First-principles data

According to r²SCAN, Ti₂FeIr₂AgAl₂ [P4̄m2] has a main component Vzz of the EFG tensor at Ti of -0.73 ×10²¹ V/m², a titanium electric field gradient (EFG) asymmetry parameter of 0.63, a magnitude of the Ti quadrupole coupling constant of 4.34 MHz, a highest pure quadrupole resonance frequency of titanium of 0.891 MHz, a main component Vzz of the EFG tensor at Fe of -0.17 ×10²¹ V/m² and an iron electric field gradient (EFG) asymmetry parameter of 0.00.
According to r2SCAN+rVV10, the potassium scandium bismuth sulfide K₂Sc₂Bi₂S [I4/mmm] has a magnitude of the Sc quadrupole coupling constant of 22.3 MHz, a highest pure quadrupole resonance frequency of scandium of 4.48 MHz, a main component Vzz of the EFG tensor at Bi of -5.77 ×10²¹ V/m², a bismuth electric field gradient (EFG) asymmetry parameter of 0.00, a magnitude of the Bi quadrupole coupling constant of 58.9 MHz and a highest pure quadrupole resonance frequency of bismuth of 9.81 MHz.
At the r²SCAN level, the neptunium selenide Np₂Se₅ [P4₂/nmc] shows a reflectance at 450 nm of 27 %, a reflectance at 550 nm of 26 %, a reflectance at 633 nm of 41 % and a reflectance at 650 nm of 44 %.
At the r2SCAN+rVV10 level, C₁₀H₁₀Br₂O₂ [Cc] shows a 2p orbital population per C atom (occupied states) of 2.7, a C 2p-band center vs. VBM (occupied states) of -4.54 eV, a 1s orbital population per H atom (occupied states) of 0.7, a H 1s-band center vs. VBM (occupied states) of -4.63 eV, a 2p orbital population per O atom (occupied states) of 4.5 and an O 2p-band center vs. VBM (occupied states) of -3.23 eV.
According to r²SCAN, intermetallic Mo₂Rh [I4/mmm] has a K0 of 280 GPa.
According to r²SCAN, SrAl3 [P63/mmc] has a shortest Al–Al distance of 2.74 angstrom and a closest Sr–Al contact distance of 3.34 angstrom.
At the r²SCAN level, the radium lead fluoride Ra₄PbF₁₀ [R3̄m] shows a volume per atom of 21 Å^3/atom.
According to r²SCAN, Zr₂Ag₂GeSiAs₂ [P4̄m2] has a 4p orbital population per As atom (occupied states) of 3.9 and an As 4p-band center vs. EF (occupied states) of -3.65 eV.